According to DFT (LDA), the neutral Si vacancy (site 2 of 2) in tetragonal ordered Ge0.5Si2.5N4 (space group I-4, No. 82) (simulation box of 28 atoms) has a total spin moment ms of the cell of 4 μB and a maximum local spin moment of 0.515 μB.
According to DFT (PBEsol), Sb substituting for Se (5-fold site) in K2Se3 (space group Cc) (1 in 18) has a total spin moment ms of the cell of 1 μB and a maximum local spin moment of 0.204 μB.
At the DFT (PBEsol) level, a Bi-on-Ti substitution in macedonite (lead titanium oxide) (dopant: Bi, 25%) shows a total spin moment ms of the cell of 0.999 μB and a maximum local spin moment of 0.187 μB.
According to PBE+D3(BJ), neutral In on the S site in trigonal ordered InSe0.75S0.25 (space group P3m1, No. 156) (simulation box of 32 atoms) (remark: doubtful) has a total spin moment ms of the cell of 0.056 μB and a maximum local spin moment of 0.008 μB.
According to PBE+D3(BJ), Ga substituting for Mg (site 2 of 2) in Mg2B2O5 (space group P-1) (12.5% Ga) has a total spin moment ms of the cell of 0.980 μB and a maximum local spin moment of 0.696 μB.
According to DFT (r2SCAN), a Zn-on-Mn substitution (site 1 of 2) in monoclinic SrMn2O4 (space group C2/c, No. 15) (1 out of 8) has a total spin moment ms of the cell of 3.001 μB and a maximum local spin moment of 3.107 μB.
At the DFT (PBEsol) level, the neutral Al vacancy (site 1 of 4) in monoclinic InGa3Al4N8 (space group Pm, No. 6) (simulation box of 32 atoms) (remark: doubtful: the moment doesn't fit the electron count, so bands are partly filled on this k-mesh) shows a total spin moment ms of the cell of 1.701 μB and a maximum local spin moment of 0.434 μB.
According to DFT (PBE), a neutral Al vacancy in zinc-blende AlAs (space group F-43m) (32-atom cell) (remark: doubtful: the moment doesn't fit the electron count, so bands are partly filled on this k-mesh) has a total spin moment ms of the cell of 1.888 μB and a maximum local spin moment of 0.163 μB.
According to DFT (PBEsol), the neutral C vacancy (site 1 of 2) in 4H-silicon carbide (simulation box of 72 atoms) (remark: doubtful) has a total spin moment ms of the cell of 2 μB.
According to DFT (PBEsol), a Sn-on-As substitution in rhombohedral lithium hexafluoroarsenate (LiAsF6) (space group R-3, No. 148) (1 out of 4) has a total spin moment ms of the cell of 1 μB and a maximum local spin moment of 0.112 μB.
At the RPBE level, a Li-on-Cd substitution in tetragonal cadmium aluminate (CdAl2O4) (space group I4_1/amd, No. 141) (1 out of 4) (remark: doubtful) shows a total spin moment ms of the cell of 0.001 μB and a maximum local spin moment of 0.000 μB.
According to DFT (PBEsol), an As-on-Si substitution (11-fold site) in triclinic Fe3Al2Si3 (space group P-1, No. 2) (1 out of 12) has a total spin moment ms of the cell of 0.998 μB and a maximum local spin moment of 0.233 μB.
At the DFT (LDA) level, a neutral As vacancy (next to 3 Al and 1 Ga) in GaAl3PAs3 (space group Pm) (32-atom cell) (remark: doubtful) shows a total spin moment ms of the cell of 0.125 μB and a maximum local spin moment of 0.029 μB.
At the DFT (LDA) level, a Se-on-Cl substitution in orthorhombic thallous chloride (TlCl) (space group Cmcm, No. 63) (1 out of 12) shows a total spin moment ms of the cell of 0.999 μB and a maximum local spin moment of 0.516 μB.
According to DFT (PBE), neutral Nb on the Lu site (site 2 of 2) in monoclinic Lu2TaNbO8 (space group P2, No. 3) (simulation box of 24 atoms) has a total spin moment ms of the cell of 2 μB and a maximum local spin moment of 1.104 μB.
At the r²SCAN+D4 level, the neutral Ga vacancy in trigonal In3GaSe3S (space group P3m1, No. 156) (simulation box of 32 atoms) (remark: doubtful) shows a total spin moment ms of the cell of 1 μB.
According to DFT (PBE), a C-on-N substitution (site 6 of 8) in monoclinic GeSi2N4 (space group Pm, No. 6) (1 out of 16) has a total spin moment ms of the cell of 1 μB and a maximum local spin moment of 0.702 μB.
According to optB88-vdW, a neutral N-on-Br antisite in HfNBr (space group Pmmn) (24-atom cell) has a total spin moment ms of the cell of 2 μB and a maximum local spin moment of 1.452 μB.
At the vdW-DF-cx level, the neutral In vacancy (next to 3 P and 1 Sb) in trigonal ordered InP0.5Sb0.5 (space group P3m1, No. 156) (simulation box of 36 atoms) (remark: doubtful) shows a total spin moment ms of the cell of 0.303 μB and a maximum local spin moment of 0.038 μB.
At the DFT (PBEsol) level, the neutral S vacancy (site 1 of 5) in monoclinic Cd4MnS5 (space group Cm, No. 8) (simulation box of 30 atoms) shows a total spin moment ms of the cell of 15 μB and a maximum local spin moment of 4.200 μB.
At the hybrid DFT (HSE06) level, Ti substituting for In in InGaSb2 (space group P3m1) (1 in 9) shows a total spin moment ms of the cell of 1 μB and a maximum local spin moment of 0.083 μB.
According to DFT (LDA), a Sb-on-S substitution (4-fold site) in monoclinic CdBiS2Br (space group C2/m, No. 12) (1 out of 12) (remark: doubtful: the moment doesn't fit the electron count, so bands are partly filled on this k-mesh) has a total spin moment ms of the cell of 0.588 μB and a maximum local spin moment of 0.112 μB.
At the DFT (r2SCAN) level, a Ce-on-Y substitution in rhombohedral YIn2AlO6 (space group R3, No. 146) (dopant: Ce, 14.3%) (remark: doubtful: the moment doesn't fit the electron count, so bands are partly filled on this k-mesh) shows a total spin moment ms of the cell of 0.785 μB and a maximum local spin moment of 0.743 μB.
At the DFT (PBEsol) level, a N-on-O substitution in zinc(II) oxide (ZnO) (dopant: N, 4.17%) shows a total spin moment ms of the cell of 0.979 μB and a maximum local spin moment of 0.254 μB.